DFT results

Compound	Method	Density [g/cm³]	Energy above competing phases [meV/atom]
alpha-CoV2O6	r²SCAN+U+rVV10	4.39	-23